Computed values

B1 beryllia
functional: LDA
average electronic part of the relative permittivity: 3.642
direction-averaged n(0): 1.909
birefringence Δn (ne − no): 0.000
experiment: BeO (bromellite, P63mc): size of the birefringence 0.015 (at 589 nm); BeO (hexagonal, P63mc): refractive index 1.72 (at 589 nm); BeO (wurtzite, P63mc): electronic permittivity 2.95

RbNaTa2O6 (space group Amm2)
functional: PBEsol
average electronic part of the relative permittivity: 5.546
direction-averaged n(0): 2.355

AlIn3ScN5 (space group Imm2)
functional: PBEsol
remark: doubtful
average electronic part of the relative permittivity: 7.759
direction-averaged n(0): 2.785

BiHgBaCs (space group F-43m)
functional: PBEsol
remark: doubtful
average electronic part of the relative permittivity: 19.84
direction-averaged n(0): 4.454

SrSbAsO6 (space group P-31m)
functional: PBEsol
average electronic part of the relative permittivity: 3.563
strong-absorption edge at α = 10 × 10⁴ cm⁻¹: 3.768 eV
optical reflectivity at a wavelength of 589 nm: 11.50 %
refractive index at a wavelength of 589 nm: 2.026
k (589 nm): 0.000
refractive index at a wavelength of 193 nm: 2.060

CuKF6 (space group R-3)
functional: PBEsol
remark: doubtful
average electronic part of the relative permittivity: 3.892
direction-averaged n(0): 1.973